Calculated properties

With r2SCAN+rVV10, we obtain for the reaction SiHCl2* → SiHCl* + Cl* (decomposition of an adsorbed fragment; the group's Cl moves to a surface Ge atom that is bonded to its site, and its Si atom bonds to a surface Ge atom that is bonded to its site) at neighbouring atoms of two dimers in one row (Ge-SiHCl2 and Ge-H) on otherwise clean Ge(001)-2×1 (2.56 nm² cell) (remark: this method missed its lab check on barriers; a state with two lone dangling bonds may have a lower, spin-polarized form; the reference surface relaxed to a lower form) an activation energy of 0.92 eV and a reverse activation energy of 0.58 eV. Calculations on an O atom (neighbours Ga at 1.85 Å (which has 4 O), Ga at 1.87 Å (3 O), Zn at 2.17 Å (6 O); 2.92 Å from the defect) at an O vacancy (charge 0; the missing O was bonded to 2 Ga and 1 Zn; nearest metals Ga at 1.5 Å, Ga at 1.7 Å, Zn at 2.2 Å, Ga at 3.2 Å and Ga at 3.3 Å) in amorphous Ga-Zn oxide (Ga:Zn = 2:1) (1 eV broadening, energy scale calibrated to ZnO's measured peak) with r2SCAN with half a core hole (remark: not checked against measurements; a learned potential made the glass) yield an oxygen K-edge photoabsorption cross section at peak 1 of 4 of 0.54 Mb, an O K-edge XAS intensity at the top of peak 2 of 4 (as a cross section) of 0.98 Mb, a peak absorption cross section σ_peak at the oxygen K edge (3rd peak out of 4) of 1.04 Mb and an O K-edge XAS peak cross-section (peak 4 of 4) of 0.77 Mb. Calculations on the reaction TiCpCl3(g) + 7/2 SiH4(g) → TiSi2(s) + CpH(g) + 3/2 SiCl2(g) + 13/2 H2(g) with rev-vdW-DF2 (remark: this method missed its lab check, putting depositions too far uphill) yield a ΔE_el for the reaction of 2.48 eV, a reaction free energy at 200 °C with each gas at 1 bar of -0.32 eV, a reaction free energy at 300 °C with each gas at 1 bar of -0.84 eV and a reaction free energy at 400 °C with each gas at 1 bar of -1.39 eV. Calculations on an O atom (bonded to 2 Ga and 1 Zn at 1.82 to 1.96 Å) in a-In–Ga–Zn–O with cation ratio In:Ga:Zn = 3:2:1 (sample 6, generated by quenching, no defect introduced) with r2SCAN with semicore states (remark: such values missed their lab check; a learned potential made the glass) yield a C_Q(¹⁷O) of 4.92 MHz. With r2SCAN+rVV10, we obtain for a loss peak (mostly the N-H stretch of hydrogen-bonded NH bonded to C and Si) in the infrared difference spectrum (after less before, reacting groups only, field normal to the surface, 20 cm-1 line width) of the step O-H* + O-SiH2(NHtBu)* → (O)2SiH2* + tBuNH2 (earlier: SiH2(NHtBu)2 binds at O-H and loses NHtBu as tBuNH2) on a-InGaZnO₄ with 6.9 surface OH sites per nm² (1.2 nm² per periodic cell) (remark: not checked against measurements; one small patch, and a learned potential made the glass; the product may have lower forms) a loss of infrared intensity per cell, expressed as that of a single line of equal height of 82 km/mol. With RPBE//r2SCAN+rVV10, we obtain for the reaction S (adatom) + Si (top layer) → S (top layer) + Si (adatom) (incorporation of an adatom) on clean Si(001)-2×1, strained by −3.0% in its plane (2.22 nm² cell) (remark: not checked against measurements) an E_incorp (negative if energetically favourable) of 0.22 eV. Calculations on Au on Hf's site in HfZrO4 (Pc) (polar orthorhombic phase, Hf and Zr in alternate (001) planes, charge -2, spin 1/2, about C1 symmetry, nucleus: Hf with 7 O at 2.05 to 2.26 Å, 3.68 Å from the atom with the most spin) with DD-PBE0 on HSE06 geometries (remark: hardly checked against measurements for such a metal; the isotropic part lacks core polarization) yield an isotropic hyperfine coupling constant of ¹⁷⁷Hf of 1.88 MHz and a ¹⁷⁷Hf dipolar HFC A_dip (A∥ = A_iso + 2A_dip) of 0.55 MHz. Calculations on InSb (F-43m) with Si replacing 3.12% of the Sb atoms (4.5×10²⁰ cm⁻³) (regular array of uncharged dopant atoms, r2SCAN+rVV10-optimized cell of the undoped host, spin-orbit effects omitted) with LAK on r2SCAN geometries (remark: not checked against measurements) yield a Fermi level penetration into the valence band (rigid bands of the pure host, same hole density) of 0.198 eV and a DOS(E_F) of the pristine host under equivalent rigid-band hole doping of 3.6e+21 per eV per cm³. With HSE06-D3(BJ)//r2SCAN+rVV10, we obtain for the reaction GaCl3(g) + NH2* → NH(GaCl2)* + HCl(g) (exchange with a surface group; the two bonds swap partners) at a surface In atom on H-passivated InN(0001), except at the reaction site (H-covered to 0.75 monolayer, next to an H-covered In, 1.30 nm² periodic surface cell) (remark: not checked against measurements; other bonds change too; the saddle may be that of another motion; the surface rearranged as it relaxed) a ΔE‡ (from an intermediate) of 2.73 eV, a transition-state energy relative to the separated reactants of -0.61 eV, a reverse activation energy from an intermediate of 1.39 eV and an overall barrier height, largest energy difference between any state and a later, higher one, counting desorption of 2.97 eV. Calculations on the gas-phase dissociative electron attachment e⁻ + InMe(Me-amd) → In(Me-amd) + CH3⁻ (Me-amd: N,N'-dimethylacetamidinato) with CCSD(T)//ωB97X-D3(BJ) (remark: not checked against measurements) yield an E_th (thermochemical, 0 K) of 0.82 eV. Calculations on N on Si's site with added H near the interface of nitrided SiO2 on 4H-SiC(11-20) (interface 1, 2.3 Å inside the 4H-SiC) with HISS (remark: one site in one model; a metastable level in HSE06; the same calculation in HSE06 missed its lab check) yield a (-1/-2) charge transition level above the VBM of 4H-SiC of 3.23 eV. Calculations on thermal ALD of W on W(110) from WCl6, then N2H4 (doses: 10 Pa for 2 s then 100 Pa for 10 s, with 5 s purges) with a mean-field microkinetic model on rev-vdW-DF2 (worse than guessing on published processes) (remark: this model missed its lab check; saturation is unsure, as dense layers rebuild the surface; no growth of W; that may be false, as this functional puts deposition too far uphill) yield a net per-cycle W growth at 400 °C of 0.0098 atoms/nm². With HSE06 ΔSCF on r2SCAN+rVV10 geometries, we obtain for an F atom (bonded to W, and to Zr of the surface; one of 3 alike) of intact adsorbed WF6 on hydroxylated monoclinic ZrO₂(1̄11) surface (4.5 bridging OH/nm²) (adsorbed at an areal density of 0.75/nm²) (remark: its lab check passed, but had no case like this; a bond of the surface opens) a F 1s binding energy (referenced to the vacuum level of the adsorbate-free surface, calibrated to one measured line) of 689.76 eV. Calculations on Ga_Si near the Si₃N₄/Al₀.₂₅Ga₀.₇₅N heterointerface on the polar faces (1.9 Å into a-Si₃N₄ from interface 1, where Si₃N₄ meets the metal-polar (0001) face of Al₀.₂₅Ga₀.₇₅N, site with 4 bonds to N) with HISS (remark: one site in one model; includes a wider rearrangement of the stack; involves a charge at which the stack's own anions bond to each other; the defect moves or rebonds away from this site; the same calculation in HSE06 missed its lab check) yield a Hubbard U of the defect level, U_eff, with q = 0 as the middle charge state of -1.16 eV. With HSE06 on r2SCAN+rVV10 geometries, we obtain for monoclinic (P21/c) ZrO2 with Ga on 6.25% of the cation sites and compensating vacancies on 1.56% of the O sites (clamped to the polar phase's (001) plane at -2% biaxial strain, in its own lowest orientation, one quasi-random Zr30Ga2O63 cell) (remark: not checked against measurements) a relative energy with respect to the ferroelectric Pca2_1 film of -45.1 meV per formula unit. With transition-state theory on r2SCAN+rVV10, we obtain for the reaction N-H* + SiMe2(OMe)2 → N-SiMe2(OMe)* + MeOH (first ligand exchange) on β-Si₃N₄(0001) functionalized with 6.0 NH₂ and 6.0 NH per square nanometer (A_cell = 1.50 nm²) (remark: this method missed its lab check on barriers; a higher saddle may lie on the way) a common logarithm of the rate coefficient in s⁻¹ for reaction from the adsorbed state at T = 100 °C of -3.8, a common logarithm of the rate coefficient in s⁻¹ for reaction from the adsorbed state at T = 200 °C of -0.7, a common logarithm of the rate coefficient in s⁻¹ for reaction from the adsorbed state at T = 300 °C of 1.3 and a common logarithm of the rate coefficient in s⁻¹ for reaction from the adsorbed state at T = 400 °C of 2.7. Calculations on the product complex of the gas-phase ligand exchange HfI4 + Al(C2H5)3 → Hf(C2H5)I3 + Al(C2H5)2I (singlet) with ωB97X-D3(BJ) yield an entropy change from the isolated reactants at 298 K and 1 bar of -184.9 J/(mol K), a r_Hf–C (extra reactant–reactant bond) of 2.65 Å, a Mayer bond index of the additional Hf–C bond joining the two reactants of 0.21, a r_Hf–H (extra reactant–reactant bond) of 2.29 Å, a Mayer bond index of the additional Hf–H bond joining the two reactants of 0.16 and a r_I–Al (extra reactant–reactant bond) of 2.64 Å. Calculations on the etch step (*Si)3Si(OH) + HF(g) + HF(g) → (*Si)3SiF + HF(g) + H2O(g) (HF replacing OH, with a second HF as the proton's relay) on silicon (111) with a full monolayer of OH, one on each top-layer atom (A_cell = 1.15 nm²) with r2SCAN+rVV10 yield a Si-F distance at the transition state (a bond that the reaction forms) of 2.22 Å, a F-H distance at the transition state (a bond that the reaction forms) of 1.04 Å, a O-H distance at the transition state (a bond that the reaction forms) of 1.00 Å, a transition-state F-H bond length, shorter of the two bonds broken of 1.26 Å, a F···H distance in the TS, longer of the two bonds that break of 1.60 Å and a scissile Si–O bond length in the transition structure of 1.84 Å. Calculations on an O atom (bonded to 3 In at 2.06 to 2.19 Å) in amorphous InGaO_x (In/Ga = 3/1) (sample 6, generated by quenching, no defect introduced) with r2SCAN with semicore states (remark: such values missed their lab check; a learned potential made the glass) yield a C_Q(¹⁷O) of 5.20 MHz. With HSE06, we obtain for N on O's site next to N on O's site in Si2N2O (Cmc21) (in its lowest form at each charge) (remark: not checked against measurements) a (+1/0) donor level above the valence band of 1.77 eV, a pressure coefficient of the energy separation from the VBM up to the (+1/0) level of 5 meV/GPa and a shift per unit pressure of the (+1/0) trap depth measured from the conduction band edge, E_C − E_T of 52 meV/GPa. Calculations on O vacancy with 2 added F atoms near the amorphous HfO₂/amorphous InGa₃Zn₂O₈ interface (1.0 Å deep in a-HfO₂, measured from interface 1) with TASK (remark: one site in one model; one charge is only metastable; the same calculation in HSE06 missed its lab check) yield a (+1/0) charge transition level above the VBM of amorphous InGa₃Zn₂O₈ of -0.73 eV. Calculations on Pd dopant at the fcc-Cu Σ19[11̄0](331) STGB (solute on the Cu site 3.3 Å away from the interface plane, boundary area of 1.11 nm² per solute atom) with r2SCAN (remark: this method missed its lab check) yield a segregation energy ΔE_seg from a bulk Cu substitutional site (negative if bound) of -0.04 eV. Calculations on MoOCl₃(ads) → MoOCl₂(ads) + Cl(ads) on Mo(110) at a B precoverage of 23.2 nm⁻² (slab cell with a surface area of 1.12 nm²) with harmonic transition-state theory on RPBE//rev-vdW-DF2 (remark: may be too fast, as any rise to the separated fragments isn't counted) yield a base-10 logarithm of the forward reaction rate constant in s⁻¹ at 200 °C of 10.3, a base-10 logarithm of the forward reaction rate constant in s⁻¹ at 300 °C of 10.7, a base-10 logarithm of the forward reaction rate constant in s⁻¹ at 400 °C of 11.0 and a log10 γ at 300 °C, γ = reaction probability per gas-surface collision of 0.0. With HISS, we obtain for V_N + H near the Al₂O₃/Al₀.₂₅Ga₀.₇₅N(0001) interface (distance from interface 1 1.5 Å, within Al₀.₂₅Ga₀.₇₅N, (0001) Ga-face in contact with Al₂O₃) (remark: one site in one model; the defect moves or rebonds away from this site; includes a wider rearrangement of the stack; an unsure charge correction; the passivant doesn't stay bonded at the defect; its depth differs with its charge; not checked against measurements) an E_b(H) at constant q = +3 (vs. free H atom, E_b > 0 means bound) of 0.38 eV, an E_b(H) at constant q = +2 (vs. free H atom, E_b > 0 means bound) of 2.09 eV, a binding energy relative to an isolated H atom (positive if bound) with the Fermi level at the valence band maximum of Al₀.₂₅Ga₀.₇₅N of 3.70 eV and a H binding energy E_b (free-atom reference, positive if bound, E_F at Al₀.₂₅Ga₀.₇₅N midgap) of 1.40 eV. Calculations on the O atom (of those within 4 Å) whose 1s level changes most at an O vacancy holding one H (charge +1) in amorphous InGaO_x (In/Ga = 1/1) with LAK ΔSCF on r2SCAN geometries (remark: not checked against measurements; a learned potential made the glass; without the cell's charged background, about 0.2 eV higher per unit of positive charge; some sites aren't minima in HSE06; some sites include a lasting rearrangement of the glass) yield an average O 1s BE shift for the 3 sites with 3 In and 1 Ga nearest neighbors (vs. the O mean in the defect-free film) of 0.45 eV, a mean O 1s core-level binding-energy shift over the 4 sites bonded to 4 In (relative to the O mean in the defect-free film) of 0.04 eV and an average O 1s BE shift for the 3 sites with 1 In and 2 Ga nearest neighbors (vs. the O mean in the defect-free film) of 0.07 eV. Calculations on the reaction Zn(CH3CN)* + 2 F* → Zn vacancy + ZnF2(CH3CN)(g) at a top Zn atom (originally bonded to 5 F) on ZnF₂(110) surface (1.65 nm² slab cell) with HSE06-D3(BJ)//r2SCAN+rVV10 (remark: not checked against measurements) yield a desorption energy of the volatile etch product of 4.14 eV. With B2GP-PLYP-D3(BJ)//ωB97X-D3(BJ), we obtain for the gas-phase dissociation SbCl2(OtBu) → SbCl(OtBu) + Cl (remark: not checked against measurements) a ΔE_diss(0 K) of 3.47 eV. Calculations on a Re interstitial (Reᵢ) in Ti₂AlC (P6₃/mmc, hexagonal) with PBEsol on r2SCAN geometries (remark: not checked against measurements) yield a Re defect formation energy (reference: elemental bulk Re) of 1.84 eV. Calculations on S on N's site next to a vacancy of Ga in wurtzite GaN (P63mc) (in its lowest form at each charge) with HSE06 (remark: not checked against measurements) yield a change in defect formation energy at -1.5% volumetric strain under hydrostatic deformation, charge state 0 of 169 meV, a change in defect formation energy at +1.5% volumetric strain under hydrostatic deformation, charge state 0 of -181 meV, a change in defect formation energy at -2% biaxial strain in the (001) plane for charge state 0 of 285 meV, a change in defect formation energy at +2% biaxial strain in the (001) plane for charge state 0 of -380 meV, an E_form(ε = -1%) − E_form(ε = 0), uniaxial σ ∥ [100], q = 0, lowest-energy orientation of 22 meV and an E_form(ε = +1%) − E_form(ε = 0), uniaxial σ ∥ [100], q = 0, lowest-energy orientation of -78 meV. With HSE06 on r2SCAN+rVV10 geometries, we obtain for wurtzite ZnO alloyed with Cd at 8.33% of the cation sites ((0001) film, -3% biaxial strain, one Zn₄₄Cd₄O₄₈ SQS, lowest-barrier unconstrained switching path found, 48 f.u.) a calculated E_g (at the transition state) of 2.3 eV. Calculations on Na on Mg's site next to a vacancy of O in MgO (Fm-3m) (charge -1, atom: Na with 5 O at 2.22 to 2.24 Å, part of the defect) with r2SCAN ΔSCF (remark: such values missed their lab check, which had only other elements) yield a Na 1s binding energy minus that of sodium substituting for magnesium in charge state -1 of -0.18 eV, a Na 1s BE shift due to initial-state effects, relative to the Na-on-Mg defect at q = -1 of 0.14 eV and a final-state screening term in ΔE_B(Na 1s) relative to Na_Mg(q = -1) of -0.32 eV. With one-shot HSE06 on r2SCAN+rVV10 orbitals and geometries, we obtain for a free-standing slab model of the (010) surface of polar orthorhombic Pmn2_1 HfO₂ containing 6 cation layers (top and bottom surfaces each with 2 H₂O added per 26 Å², Miller indices of the 3.4 × 5.1 × 3.8 Å cell) (remark: not checked against measurements; sensitive to the arrangement of H) an ionisation potential shift relative to the clean slab (measured from the bulk valence band maximum, averaged over the two faces) of -1.99 eV.